Crystal  Case  Method  Remark  Vertical level above valence band of 4H-SiC (charge -1 to 0) [eV]  Relaxation energy after the vertical transition (charge -1 to 0) [eV]  Mass-weighted displacement ΔQ between the charge states (0/-1) [amu^½ Å]
C interstitial near the SiO2/4H-SiC(1-100) interface  0.1 Å into the amorphous SiO2 from interface 1, bonded to 1 C + 1 O + 1 Si at charge +2, bonded to 1 C + 3 Si at charge -2  DFT-HSE06  one site in one model; includes a wider rearrangement of the stack; this method missed its lab check; includes rebonding  1.40  1.48  15.4